At the RPBE ΔSCF on r2SCAN+rVV10 geometries level, a surface Al atom (bonded to 6 Ru and 3 Al, and to 2 C of the adsorbate; 0.2 Å below the adsorbate-free surface's top heavy atom) beside intact adsorbed RuCp2 on bare, unpassivated (110) RuAl (coverage 1.00 per nm²) (remark: its lab check passed, but had no case like this; partly dissociated, with a bond stretched by over 18%; at best metastable, as a reacted form is lower) shows a ΔBE(Al 2p3/2) vs. the substrate peak of 0.36 eV.
At the PBE0-D3(BJ)//ωB97X-D3(BJ) level, the gas-phase protolysis Ru(EtCp)(dmpd) + HI → Ru(dmpd)I + EtCpH (EtCpH: 1-ethylcyclopentadiene, dmpd: 2,4-dimethylpentadienyl) (remark: the same calculation in ωB97M-V missed its lab check on transition metals' reaction enthalpies) shows an enthalpy change from reactants to products at 298 K of 119.2 kJ mol⁻¹.
According to harmonic transition-state theory on optB88-vdW//rev-vdW-DF2, the reaction Co(iPr-amd)2* → Co(iPr-amd)* + iPr-amd* on Si-terminated CoSi2(111) precovered with 5.4 Cl per nm² (1.49 nm² cell, iPr-amd: N,N'-diisopropylacetamidinate) (remark: the same calculation in rev-vdW-DF2 missed its lab check on clean surfaces' barriers; a lower path may have been missed; may be too fast, as any rise to the separated fragments isn't counted) has a log10 of the reactive sticking coefficient at 300 °C, neglecting site blocking by the layer of -3.8.
At the HSE06 level, a C–Ca defect pair (CAl–CaAl) in alpha-Al<sub>2</sub>O<sub>3</sub> [R-3c] (charge -1, spin 1/2, about C1 symmetry, nucleus: Al with 6 O at 1.80 to 2.10 Å, 3.16 Å from the atom with the most spin) shows an aluminum-27 nuclear quadrupole coupling eQV_zz/h of 5.52 MHz, a η<sub>Q</sub> of 0.23, a Voronoi spin population of the atom of 0.007 electrons, a PAW-sphere s spin population of the atom of 0.002 electrons, a net p-electron spin within the atom's projector augmented-wave sphere of 0.003 electrons and a d-projected spin magnetization within the atom's PAW sphere of 0.001 electrons.
According to HSE06, O at an interstitial site in amorphous In-Ga-Zn oxide (In:Ga:Zn = 1:3:2 at. ratio) (at a site where it rests at charge 0 as a peroxide ion, with O bonded to Ga at 1.94 Å, Ga at 2.12 Å, and O bonded to Zn at 2.02 Å, Ga at 2.16 Å, Zn at 2.19 Å, Fermi level at the conduction band minimum, against ½O2) (remark: a learned potential made the glass; not checked against measurements, and a related check on crystals missed; one site in one model) has a formation energy of the defect in the 0 charge state of 0.97 eV and a formation energy of the defect in the -2 charge state of -2.47 eV.
According to RPBE//rev-vdW-DF2, the surface reaction N<sub>2</sub>O_ads → N<sub>2</sub>_ads + O_ads on Ru(0001) with 9.8 × 10¹⁴ cm⁻² of preadsorbed CO (1.02 nm² cell) (remark: not checked against measurements) has a reaction energy E<sub>rxn</sub>, non-interacting separate adsorbates of -2.28 eV.
At the harmonic transition-state theory on rev-vdW-DF2 level, the reaction Ir(EtCp)(cod)* → Ir(cod)* + (EtCp)* on Ir(211) precovered with 7.7 NH per nm² (1.82 nm² cell, cod: 1,5-cyclooctadiene) (remark: this method missed its lab check on clean surfaces' barriers; the saddle has no imaginary mode on a rigid slab; any barrier to entering the layer is left out; DFT didn't follow the whole path; may be too fast, as any rise to the separated fragments isn't counted) shows a log10 of the reactive sticking coefficient at 300 °C, neglecting site blocking by the layer of -6.1.
According to rev-vdW-DF2, the band of the antisymmetric W-F stretch of F bonded to W (mixed with the motion of the slab's own bonds; the higher in wavenumber of 2 such; 2 modes per cell) at the reacting site after the step O-SiMe3* + WF6 → O-WF5* + SiMe3F (earlier: SiMe3(NMe2) binds at O-H and loses NMe2 as HNMe2) on (101) surface of α-cristobalite SiO<sub>2</sub> with 4.9 Q³ silanols/nm² (1.6 nm² cell) (remark: the product may have lower forms) has a bond length averaged over the stretching bonds of 1.862 Å.